At the r2SCAN level, NiAs-type MoN in P63/mmc shows a mean density of states in a window of roughly ±0.2 eV centred on E_F of 0.451 states/eV per atom and a ⟨v_F⟩ of 7.185 10⁵ m/s.

At the LDA (VWN) level, rock-salt TiC in Fm-3m shows a mean density of states in a window of roughly ±0.2 eV centred on E_F of 0.154 states/eV per atom and a ⟨v_F⟩ of 5.531 10⁵ m/s.

According to LAK, Sr2TiFeO6 in Fm-3m (using the Sr2HfFeO6 cell parameters) has a mean density of states in a window of roughly ±0.2 eV centred on E_F of 0.156 states/eV per atom, a spin polarisation in the vicinity of the Fermi level of 85.05 % and a largest local spin magnetic moment μ_spin of 3.638 μ_B.

According to PBE, CsCl-type CoAl has a mean density of states in a window of roughly ±0.2 eV centred on E_F of 0.415 states/eV per atom and a ⟨v_F⟩ of 3.176 10⁵ m/s.

According to r2SCAN, TaW6Mo in P2/m (-1% biaxial strain in the (001) plane) has a mean density of states in a window of roughly ±0.2 eV centred on E_F of 0.381 states/eV per atom.

According to PBEsol, BaVSe3 in P6_3/mmc (spins antiparallel between neighbouring (0001) planes) has a mean density of states in a window of roughly ±0.2 eV centred on E_F of 0.888 states/eV per atom, a largest local spin magnetic moment μ_spin of 0.741 μ_B and a total energy referenced to the ferromagnetically initialised calculation of 32.17 meV per V atom.

According to RPBE, MoCoZn2 in P4/mmm (shear strain of +6.75% between the [001] and [110] directions) has a mean density of states in a window of roughly ±0.2 eV centred on E_F of 1.019 states/eV per atom, a ⟨v_F⟩ of 2.630 10⁵ m/s, a spin polarisation in the vicinity of the Fermi level of -50.58 % and a largest local spin magnetic moment μ_spin of 1.523 μ_B.

At the TPSS level, MnFePtPd in Pmmm (remark: not the ground state) shows a mean density of states in a window of roughly ±0.2 eV centred on E_F of 1.029 states/eV per atom, a ⟨v_F⟩ of 3.210 10⁵ m/s, a spin polarisation in the vicinity of the Fermi level of -51.48 % and a largest local spin magnetic moment μ_spin of 3.603 μ_B.

At the WC level, VW in Pm-3m shows a mean density of states in a window of roughly ±0.2 eV centred on E_F of 0.785 states/eV per atom and a ⟨v_F⟩ of 5.835 10⁵ m/s.

At the r2SCAN level, CaIn2Sn in P4/mmm (using the CaSnPb2 cell parameters) shows a mean density of states in a window of roughly ±0.2 eV centred on E_F of 0.508 states/eV per atom.

According to PBE+D3(BJ), InTe in Fm-3m has a mean density of states in a window of roughly ±0.2 eV centred on E_F of 0.471 states/eV per atom and a ⟨v_F⟩ of 9.833 10⁵ m/s.

At the r2SCAN level, CsCl-type ZrRu (+2.4% equibiaxial strain in (001)) shows a mean density of states in a window of roughly ±0.2 eV centred on E_F of 0.285 states/eV per atom, a ⟨v_F⟩ of 6.626 10⁵ m/s, an elastic strain energy of 24.67 meV/atom and a ⟨σ_∥⟩ (tension positive) of 9.249 GPa.